First-principles data

KHSeO3 [P-1] by MACE-MPA-0 (machine-learned potential) -> formation energy -1.36 eV per atom [experiment: KHSeO3 (phase not stated): formation enthalpy = -773.49 kJ/mol (polycrystal, 298.15 K, solution calorimetry)]
triclinic HgTeCl [P-1, triclinic], 2D slab, thickness of 2 layers by HSE06+D3 -> theoretical smallest direct gap 1.751 eV
orthorhombic Mg3Cd3Zn2O8 [Amm2, orthorhombic], neutral Mg_Cd defect (site 2 of 2), 32-atom supercell, elemental reference states by WC (remark: doubtful: it includes the strain energy of another functional's geometry) -> formation energy -3.26 eV
tetragonal VPt2Pd [P4/mmm, tetragonal] by HSE06 -> density of states within about 0.4 eV of the Fermi level 0.522 states/eV per atom, spin polarisation near the Fermi level 27.42 %, largest spin moment on one atom 1.962 μB